First-principles data

crystal; space group; functional; net magnetization [μB/atom]
Be₂Fe; P6₃/mmc; r2SCAN meta-GGA; 0.7
coesite (silicon(IV) oxide); -; r2SCAN meta-GGA; 0.0
AsInTe₂Zn₂; P3m1; r2SCAN+rVV10; 0.0
Se₃Zr₂; Fddd; r2SCAN+rVV10; 0.0